Calculated properties

| compound | space group | system | theory | result |
|---|---|---|---|---|
| Ti | Pm-3n | - | r2SCAN+SOC | density of electronic states g(E) within roughly 0.2 eV on either side of the Fermi level 1.449 states/eV per atom; highest spin magnetic moment among all atomic sites 0.749 Bohr magnetons; largest single-atom μ_orb (magnitude) 0.009 Bohr magnetons |
| hexagonal HfTe2 | P63mc | -0.8% equibiaxial strain in (0001) | r2SCAN+rVV10 | density of electronic states g(E) within roughly 0.2 eV on either side of the Fermi level 0.217 states/eV per atom |